With DFT (PBEsol), we obtain for Sr2Pd3AgBi4 [P-4m2] a lowest Γ-point phonon frequency excluding acoustic modes (imaginary reported as negative) of -25.25 cm⁻¹. Calculations on MnSeTe [P3m1, #156] with PBEsol+SOC yield a DOS near EF (about ±0.2 eV) of 0.475 states/eV per atom, a largest single-site spin moment (m_max) of 3.213 μB and a maximum absolute local orbital moment of 0.055 μB.